First-principles data

With HSE06, we obtain for cubic ZrAg2In (Fm-3m, cubic) a computed E_g of 0.00 eV.

Calculations on tetragonal LaYPo2 (P4/mmm, tetragonal) with r2SCAN yield an electronic density of states near the Fermi level (within about 0.4 eV) of 0.714 states/eV per atom and a highest zone-center phonon frequency of the computed cell of 141.7 1/cm.